| compound | symmetry | case | method | remark | result |
|---|---|---|---|---|---|
| ordered Sn0.5Ge0.25Si0.25 | P3m1, no. 156 | neutral silicon-on-tin antisite defect (SiSn) (next to 3 Ge and 1 Si), calculated in a cell of 32 atoms | GGA-PBEsol | - | density of states within about 0.4 eV of the Fermi level 0.166 states/eV per atom |
| HfPtSe2Te2 | P3m1, no. 156 | - | r2SCAN+rVV10 | - | density of states within about 0.4 eV of the Fermi level 0.147 states/eV per atom |
| NbSnS4 | P-3m1, no. 164 | sulfur-site bromine (BrS) (next to 3 Nb), 1 in every 16 substituted | GGA-PBEsol | - | density of states within about 0.4 eV of the Fermi level 0.316 states/eV per atom |
| FePt2Ni | P4/mmm, no. 123 | iron-site manganese (MnFe), 25% Mn doping | GGA-PBE | doubtful | density of states within about 0.4 eV of the Fermi level 0.863 states/eV per atom; net spin moment of the cell 19.38 μB; largest spin moment on one atom 3.710 μB |
| HfZr3TiN5 | R3m | Pb substituting for Hf, 1 in 4 | r²SCAN | - | density of states within about 0.4 eV of the Fermi level 0.315 states/eV per atom |
| Mo6SnS8 | R-3, no. 148 | neutral interstitial hydrogen (H_i), calculated in a cell of 30 atoms | r²SCAN | doubtful | density of states within about 0.4 eV of the Fermi level 0.394 states/eV per atom |
| RhNiAs | P4/nmm, no. 129 | neutral rhodium-site vacancy (VRh), calculated in a cell of 24 atoms | DFT-LDA | - | density of states within about 0.4 eV of the Fermi level 0.347 states/eV per atom |
| GeSi4C | P3m1, no. 156 | neutral silicon-site vacancy (VSi) (next to 1 Ge and 3 Si), calculated in a cell of 24 atoms | GGA-PBEsol | - | density of states within about 0.4 eV of the Fermi level 0.221 states/eV per atom |